gas-phase reaction GaMe3(AsH3) → GaMe3 + AsH3
functional: PBE0-D3(BJ)
R(Ga-As_LG) in the reactant, LG = leaving group: 2.795 Å
total Wiberg-Mayer bond order to the dissociating ligand: 0.39
inverse compliance constant of the breaking bond: 21 N/m
Bader charge of the leaving ligand in the reactant: 0.09 e
electronic dissociation energy to unrelaxed fragments: 38 kJ mol⁻¹